Sr12P5N2 (space group C2/m, no. 12) by r2SCAN+rVV10 -> volume 31.1 Å³/atom
Y3Ni7Pd2 (space group R-3m, no. 166) by r2SCAN -> volume 15.0 Å³/atom